DFT results

compound, symmetry, system, theory, remark, result
chalcopyrite AgAlS2, -, (110)-plane biaxial strain: +1.2%, DFT-PBEsol, -, E_strained − E_unstrained 2.041 meV per atom; mean in-plane stress (negative in compression) 1.336 GPa
ZnCo3Ge2, P6/mmm, -, DFT (LDA), -, density of states within about 0.2 eV of the Fermi energy 0.942 states/eV per atom; spin polarization P close to the Fermi level -38.28 %; maximum atom-resolved spin moment 0.255 μB
ordered Ba0.5Sr0.5Se0.5Te0.5, R3m, -, SCAN, -, E_form -2.15 eV/atom
ordered Cd0.25Hg0.25Zn0.5Se, P-42m, -, DFT-r2SCAN, -, E_form -0.66 eV/atom
PdCu2Sn4, R-3m, -, DFT-PBEsol, -, c33 143.9 GPa; c44 39.57 GPa; Poisson's ratio (Voigt–Reuss–Hill average) 0.344; isotropic aggregate VP 3.968 km/s; polycrystalline transverse sound velocity 1.936 km/s; elastic-constant Debye temperature TD 238.4 K
ordered Sc0.5In0.25Ga0.25N, Pm, -, SOGGA, without LO-TO splitting, top zone-centre optical mode 645 cm^-1
Sr2Lu2AgAuS6, Amm2, -, DFT-HSE06, -, E_form -1.71 eV/atom
BeZn3Te2S2, C2, -, DFT-HSE06, doubtful: it includes the strain energy of another functional's geometry, energy relative to the composition-weighted average of BeZn3Te4 and BeZn3S4 in their I-42m forms 43.02 meV per atom